Computed values

vdW-DF run on FeMnSSe in R3m, +1.2% biaxial strain in the (10-10) plane finished: mean Fermi speed = 2.950 10⁵ m/s, largest on-site spin moment = 3.689 μ_B
GFN1-xTB (tight binding) run on ordered Ta0.25Nb0.75Se2 in P2/m, under biaxial strain of +1.5% in the (100) plane, other dimensions fixed finished: computed energy band gap = 0.00 eV
PET-OMat-S (machine-learned potential) run on BaMn2Sb2 in I4/mmm (remark: doubtful: it relaxed to a cell whose proportions differ from the given one's by over 8%) finished: cell volume per atom = 26.9 Å3/atom
PBEsol run on CrMoN2 in P3m1, in the WMoN2 lattice (remark: doubtful) finished: largest on-site spin moment = 1.820 μ_B